Calculated properties

| Crystal | Symmetry | System | Method | Remark | Result |
|---|---|---|---|---|---|
| alpha-aluminum(III) oxide | - | Hf_Al–Ca_Al complex, charge -1, spin 1/2, about C3 symmetry, nucleus: Hf with 6 O at 2.06 to 2.13 Å, part of the defect and with the most spin | DD-PBE0 on HSE06 geometries | - | spin density integrated over the atom's Voronoi cell 0.624 electrons |
| single Al adatom at a close-packed step of Pt(100) | - | - | r2SCAN+rVV10 | the program warned about an electronic state | d(Pt)_min at the bottom of the step 2.44 angstrom; net Bader charge at the bottom of the step 1.90 e; Hirshfeld local magnetic moment magnitude at the bottom of the step 0.00 Bohr magnetons |
| monoclinic hafnium(IV) oxide | P21/c | N_i–Ti_Hf complex, μ_tot(q = +2) = 1 μB, μ_tot(q = +1) = 0 μB | DD-r2SCAN | a lower electronic state was found; the host also self-traps holes; such values missed their lab check | vertical photoluminescence energy for hole capture at charge +1 0.48 eV; vertical photoionization energy for hole emission from charge state +2 4.75 eV |
| amorphous GeSe2 | - | reaction Se-Se + HBr → Se-Br + H-Se of one molecule with one Se-Se bond, at one 2.34 Å bond picked for a low transition state and for a low product, with the attacked Se bonded to 1 Se and 1 Ge, and the leaving Se to 1 Se and 1 Ge at an angle of 101° to the bond | r2SCAN+rVV10 | this method missed its lab check on reaction energies; a learned potential made the glass; counted from a lower form of the glass | reaction energy ΔE referenced to the isolated molecule and the bare glass, negative if favorable -0.13 eV |
| Si-site vacancy close to the interface of a HfO2/SiO2 bilayer on Si(001) | - | 4-fold Si-coordinated site in Si, 7.2 Å away from interface 1, where the upper Si(001) face meets SiO2 | DFT-r2SCAN | one site in one model; a nearby site is lower; a lower state of another sort isn't counted; the same calculation in HSE06 missed its lab check | U_eff = E(q+1) + E(q−1) − 2E(q) at q = +1 0.39 eV |
| 4H-carborundum | - | N_C–Mg_Si complex, 4H polytype, charge 0, spin 1/2, on the hexagonal site of C and the quasi-cubic site of Si, about C1 symmetry, nucleus: Mg with 3 C at 2.06 to 2.18 Å and 1 N at 2.07 Å, part of the defect, 2.18 Å from the atom with the most spin | DD-PBE0 on HSE06 geometries | the isotropic part lacks core polarization | isotropic hyperfine constant a(²⁵Mg) 5.74 MHz; axial component b of the ²⁵Mg hyperfine tensor (A∥ = A_iso + 2b) -3.19 MHz |
| missing indium atom near the interface of In0.5Ga0.5As coherently grown on InP(001) | - | 0.8 Å into the InP from interface 1, at a site bonded to 2 As + 2 P, Fermi level at the VBM of In0.5Ga0.5As, against tetragonal In | DFT-r2SCAN | one site in one model; the defect moves or rebonds away from this site; not checked against measurements | formation energy (q = +3) 3.74 eV; formation energy (q = 0) 3.68 eV |
| amorphous InGaZnO4 of low density (4.75 g/cm³) | - | random O atom, defect-free | r2SCAN with half a core hole | such values missed their lab check; a learned potential made the glass | O K-edge XAS centroid (528–548 eV, 1 eV broadening, calibrated to the measured ZnO peak, averaged over the 3 O sites bonded to 2 In, 1 Ga and 1 Zn) 538.83 eV; mean O K-edge absorption centroid energy of the 4 O atoms bonded to 2 In and 1 Zn (window 528–548 eV, broadening 1 eV, energy scale calibrated to the measured peak of ZnO) 538.44 eV; mean O K-edge absorption centroid energy of the 6 O atoms bonded to 1 In and 2 Ga (window 528–548 eV, broadening 1 eV, energy scale calibrated to the measured peak of ZnO) 539.02 eV; O K-edge XAS centroid (528–548 eV, 1 eV broadening, calibrated to the measured ZnO peak, averaged over the 14 O sites bonded to 1 In, 1 Ga and 1 Zn) 538.92 eV; O K-edge XAS centroid (528–548 eV, 1 eV broadening, calibrated to the measured ZnO peak, averaged over the 4 O sites bonded to 1 In, 1 Ga and 2 Zn) 538.77 eV; mean O K-edge absorption centroid energy of the 4 O atoms bonded to 1 In and 2 Zn (window 528–548 eV, broadening 1 eV, energy scale calibrated to the measured peak of ZnO) 538.69 eV |
| cyclo[C(CH2)CHCHCHCH]* → cyclo[C(CH)CHCHCHCH]* + H* on Rh(100) | - | - | harmonic transition-state theory on RPBE//rev-vdW-DF2 | - | log10 of the forward rate constant in s⁻¹ at 200 °C 3.9; log10 of the forward rate constant in s⁻¹ at 300 °C 5.4; log10 of the forward rate constant in s⁻¹ at 400 °C 6.6; log10 of the reverse rate constant in s⁻¹ at 300 °C, per site at unit coverages 8.0; base-10 logarithm of the reactive sticking coefficient at 300 °C 0.0 |
| yttrium aluminum garnet (Y3Al5O12) | - | Cu_Y defect | DFT-r2SCAN | the spin is unsure | unpaired-spin count for q = -1 1; unpaired-spin count for q = -2 0.0 |
| hydroxylated hexagonal La2O3(0001), with 10.0 OH per nm² | - | C atom (in C4H10AlO; bonded to H, O and 2 C) of the adsorbed product of the step O-H* + AlMe2(OiPr) → O-AlMe(OiPr)* + CH4, coverage 0.83 per nm² | r2SCAN+rVV10 | one of several forms of this termination; the surface is metastable, as it has a lower form; the product may have lower forms | bond length d(C-H) 1.10 angstrom; bond length d(C-O) 1.43 angstrom; d(C–C) 1.52 angstrom; height above the topmost non-hydrogen atom of the adsorbate-free surface 2.3 angstrom |
| HfZrO4 (hafnium zirconate) | Pc | H_i–Ta_Hf complex, ordered alloy, ground-state structure in each charge state | DFT-r2SCAN | not checked against measurements | ε(0/-1) − Ev 4.02 eV; pressure coefficient of the energy separation from the VBM up to the (0/-1) level 19 meV/GPa; pressure coefficient of EC − ε(0/-1) -6 meV/GPa |